gas-phase reaction Al(CH3)Cl2 → AlCl2 + CH3; rev-vdW-DF2//PBE0-D3(BJ) (remark: not checked against measurements); 298 K enthalpy of reaction: 329.9 kJ mol⁻¹
gas-phase reaction ZrCl3(NEt2) → ZrCl3(NHEt) + C2H4; ωB97M(2)//PBE0-D3(BJ) (remark: not checked against measurements); molar enthalpy of reaction, Δ_rH_m, at 298 K: 88.7 kJ mol⁻¹